formula; case; functional; remark; result
CCHCHCHCHC on the (111) surface of iridium precovered with 3.9 nitrogen atoms per nm²; in-plane cell area 1.03 nm²; r2SCAN+rVV10//rev-vdW-DF2; "the same calculation in rev-vdW-DF2 missed its lab check on clean surfaces; the layer rearranges into a higher form than its reference, and a lower one may exist"; "formation energy relative to CH4(g) and H2(g) 6.81 eV; adsorption energy penalty vs. the clean surface (positive = weaker binding) 1.05 eV"
Rh(CH3C(O)CHC(CH2)O)(acac)2 adsorbed on Rh(100); acac: acetylacetonate; rev-vdW-DF2; this method missed its lab check; E_f (vs. Rh(s), CH4(g), H2O(g), H2(g)) 12.45 eV